* ordered Si0.5Sn0.5 (space group Cm): DFT (r2SCAN) (remark: doubtful: it includes the strain energy of another functional's geometry) ΔE_f 0.13 eV per atom
* Nb6WC2P5 (space group P3m1): DFT (PBE) (remark: doubtful: it includes the strain energy of another functional's geometry) ΔE_f -0.67 eV per atom
* SbNbAs2F2 (space group P-6m2): PBE+D3(BJ) ΔE_f -0.78 eV per atom
* Sn4S7Se (space group R3m): PET-OMat-S (machine-learned potential) ΔE_f -0.38 eV per atom
* magnesium germanium nitride (space group R3m): DFT (r2SCAN) (remark: doubtful: it includes the strain energy of another functional's geometry) ΔE_f -0.48 eV per atom
* Ba2ScTaO6 (space group P4/mmm): revPBE (remark: doubtful: it includes the strain energy of another functional's geometry) ΔE_f -2.98 eV per atom
* AgCu2Sn (space group P4/mmm): DFT (LDA) ΔE_f 0.09 eV per atom
* ordered Sn0.5Si0.5S2 (space group C2): SCAN (remark: doubtful: it includes the strain energy of another functional's geometry) ΔE_f -0.47 eV per atom
* KTiSe2 (space group R3m): rSCAN (remark: doubtful: it includes the strain energy of another functional's geometry) ΔE_f -1.39 eV per atom
* Cs2CuSbBr6 (space group P4/mmm): PET-OMAD-S (machine-learned potential) ΔE_f -1.11 eV per atom
* BaCdPF (space group P4/nmm): DFT (LDA) ΔE_f -1.96 eV per atom
* ordered Cs0.5Rb0.5Fe2As2 (space group Cmmm): SevenNet-l3i5 (machine-learned potential) ΔE_f -0.32 eV per atom
* ordered Cd0.25Mg0.75Se0.25Te0.75 (space group Pmm2): MACE-MPA-0 (machine-learned potential) ΔE_f -0.86 eV per atom
* InGa3Se4 (space group P3m1): PBE+D3(BJ) ΔE_f -0.53 eV per atom
* BaMn9As5 (space group P63/mmc): DFT (PBE) ΔE_f -0.21 eV per atom
* ordered LuTa0.5Nb0.5O4 (space group P2): DFT (PBE) ΔE_f -3.16 eV per atom
* Au4InAg (space group R3): PBE+D3(BJ) (remark: doubtful: it includes the strain energy of another functional's geometry) ΔE_f -0.10 eV per atom
* SiSI2 (space group C2/m): DFT (r2SCAN) (remark: doubtful: it includes the strain energy of another functional's geometry) ΔE_f -0.07 eV per atom
* MgCd2Zn5S8 (space group P3m1): SevenNet-0 (machine-learned potential) ΔE_f -0.82 eV per atom
* Hf2Nb3N5 (space group R-3m): PET-OMAD-S (machine-learned potential) ΔE_f -1.48 eV per atom
* AlB3As4 (space group Imm2): PET-OMat-S (machine-learned potential) (remark: doubtful: it includes the strain energy of another functional's geometry) ΔE_f 0.54 eV per atom
* SnPt3SSe7 (space group P3m1): DFT (LDA) (remark: doubtful: it includes the strain energy of another functional's geometry) ΔE_f -0.41 eV per atom
* LaPbGe (space group P-6m2): PET-OMat-S (machine-learned potential) ΔE_f -0.43 eV per atom
* LN (space group Cmcm): MS2 (remark: doubtful: it includes the strain energy of another functional's geometry) ΔE_f -2.43 eV per atom [experiment: LiNbO3 (R3c): formation enthalpy -1338 kJ/mol]